Computed values

| formula | space group | method | result |
|---|---|---|---|
| HoMoO4Cl | C2/m | DFT-r2SCAN | mean onsite force constant of the holmium atoms 189 N/m; mean onsite force constant of the molybdenum atoms 972 N/m; mean onsite force constant of the oxygen atoms 264 N/m; mean onsite force constant of the chlorine atoms 71 N/m |
| PbC$_{4}$NH$_{5}$S$_{2}$ | P-1, #2 | r2SCAN+rVV10 | mean onsite force constant of the nitrogen atoms 732 N/m; mean onsite force constant of the hydrogen atoms 241 N/m; mean onsite force constant of the lead atoms 85 N/m; mean onsite force constant of the carbon atoms 697 N/m; mean onsite force constant of the sulfur atoms 186 N/m |
| Ca$_{2}$OTe | P4/nmm, #129 | DFT-r2SCAN | mean onsite force constant of the calcium atoms 101 N/m; mean onsite force constant of the oxygen atoms 120 N/m; mean onsite force constant of the tellurium atoms 72 N/m |
| BiFe(BO$_{3}$)$_{2}$ | R-3, #148 | r2SCAN+U | mean onsite force constant of the bismuth atoms 151 N/m; mean onsite force constant of the iron atoms 238 N/m; mean onsite force constant of the boron atoms 598 N/m; mean onsite force constant of the oxygen atoms 306 N/m |
| BiFe$_{2}$InO$_{6}$ | R3, #146 | r2SCAN+U | mean onsite force constant of the bismuth atoms 181 N/m; mean onsite force constant of the iron atoms 230 N/m; mean onsite force constant of the indium atoms 223 N/m; mean onsite force constant of the oxygen atoms 163 N/m |
| HfNCl | R-3m | r2SCAN+rVV10 | mean onsite force constant of the hafnium atoms 341 N/m; mean onsite force constant of the nitrogen atoms 297 N/m; mean onsite force constant of the chlorine atoms 84 N/m |
| Ga4As3P | P-43m | DFT-r2SCAN | mean onsite force constant of the gallium atoms 157 N/m; mean onsite force constant of the arsenic atoms 188 N/m; mean onsite force constant of the phosphorus atoms 185 N/m |
| Y2TeS2 | Immm | r2SCAN+rVV10 | mean onsite force constant of the yttrium atoms 129 N/m; mean onsite force constant of the tellurium atoms 84 N/m; mean onsite force constant of the sulfur atoms 113 N/m |